Simulation summary

Task: estimate the r2SCAN on r2SCAN+rVV10 geometries result for a surface Mo atom (bonded to 10 Mo, and to C and Co of the adsorbate; 0.1 Å above the adsorbate-free surface's top heavy atom; one of 2 alike) beside intact adsorbed CoCp2 on pristine Mo(110) (adsorbed at an areal density of 0.89/nm²) (remark: partly dissociated, with a bond stretched by over 18%).
Answer: Bader charge of Mo (ground state) 0.18 e, Bader charge of Mo (with the core hole, counting its charge) -0.28 e and range of the initial-state Mo 3d5/2 shifts over the like atoms (highest less lowest) 0.22 eV

Q: What does r2SCAN on r2SCAN+rVV10 geometries give for a Mo atom (bonded to 4 N) of gaseous tetrakis(dimethylamido)molybdenum (Mo(NMe2)4) (isolated molecule)?
A: The Bader charge of Mo (ground state) is 1.82 e and the Bader charge of Mo (with the core hole, counting its charge) is 1.60 e.

Task: estimate the r²SCAN result for vacancy-mediated migration of molybdenum in elemental ruthenium (Ru) (P6_3/mmc) (substitutional on the Ru site, paired with V_Ru).
Answer: Bader charge of Mo (at the transition state) 0.84 e, magnetic moment of Mo (at the transition state) 0.0 μB, relaxation volume (at the transition state) 0.1 Å³ and shortest Mo-Ru distance (at the transition state) 2.63 Å

Q: What does r2SCAN+rVV10 give for Mo single atom + V_Se(top) in free-standing 1T-HfSe2 monolayer (adsorption site on approach from below)?
A: The Bader charge of Mo is 0.10 e, the Hirshfeld moment of Mo is 0.89 μB, the net spin moment is 2 μB, the shortest Mo-Se distance is 2.45 Å and the shortest Mo-Hf distance is 2.81 Å.

Task: estimate the r²SCAN result for an extra Mo atom in amorphous HfSiO4 (charge +2, mean over cells) (remark: a learned potential made the glass).
Answer: Bader charge of Mo (at the transition state of migration) 1.42 e, net spin moment (at the transition state of migration) 4 μB, distance from Mo to its nearest atom (at the transition state of migration) 2.06 Å and strain energy of the glass (at the transition state of migration) 2.42 eV

Q: What does r²SCAN give for interstitial Mo in amorphous HfAl2O5 (charge state 0, averaged over the lowest-energy site in each cell) (remark: a learned potential made the glass)?
A: The Bader charge of Mo is 0.81 e and the net spin moment is 1 μB.

Q: What does r²SCAN give for Mo_i in a-SiBCN:H (8% H) (charge state +2, averaged over the lowest-energy site in each cell) (remark: the glass is a bond-switching model; charge or spin leaves the guest in some cells; the guest binds to a flaw of the glass in some cells)?
A: The Bader charge of Mo is 1.41 e and the net spin moment is 2 μB.

Q: What does r2SCAN on r2SCAN+rVV10 geometries give for a Mo atom (in ClMoO2; bonded to 2 O and Cl, and to 2 O of the surface) of the adsorbed product of the step O-H* + MoO2Cl2 → O-MoO2Cl* + HCl on hydroxylated monoclinic HfO2(-111) surface (2.3 terminal OH/nm², 2.3 bridging OH/nm²) (adsorbed at an areal density of 0.76/nm²) (remark: the product may have lower forms; less sure, as electrons probably drifted into a level that the hole pulls down)?
A: The Bader charge of Mo (with the core hole, counting its charge) is 2.30 e and the adsorbate's gain of Bader electrons with the core hole (which overstates the charge transfer) is 0.61.

Task: estimate the r²SCAN result for a Mo_i center in tungsten monocarbide (WC) (P-6m2).
Answer: Bader charge of Mo 0.24 e, magnetic moment of Mo 0.0 μB, relaxation volume 19.2 Å³, shortest Mo-C distance 2.16 Å and shortest Mo-W distance 2.32 Å

Q: What does r²SCAN give for Mo_i in a-SiOCN:H (11% H) (in charge state 0, mean value across supercells) (remark: the glass is a bond-switching model)?
A: The Bader charge of Mo (at the start of migration) is 1.01 e, the net spin moment (at the start of migration) is 4 μB, the distance from Mo to its nearest atom (at the start of migration) is 1.87 Å and the strain energy of the glass (at the start of migration) is 4.50 eV.

Task: estimate the r²SCAN result for an interstitial Mo in OSG (SiCOH) (a quarter of bridging linkages CH2) (in charge state +1, mean value across supercells) (remark: the glass is a bond-switching model).
Answer: Bader charge of Mo (at the start of migration) 1.26 e, net spin moment (at the start of migration) 3.7 μB, distance from Mo to its nearest atom (at the start of migration) 1.85 Å and strain energy of the glass (at the start of migration) 3.78 eV

Q: What does r²SCAN give for an isolated Mo atom dissolved in a-SiO2 (OH:Si = 1:6) (in charge state +1, mean value across supercells) (remark: the glass is a bond-switching model; a saddle is unconfirmed)?
A: The Bader charge of Mo (at the transition state of migration) is 1.47 e, the net spin moment (at the transition state of migration) is 3 μB, the distance from Mo to its nearest atom (at the transition state of migration) is 1.75 Å and the strain energy of the glass (at the transition state of migration) is 5.96 eV.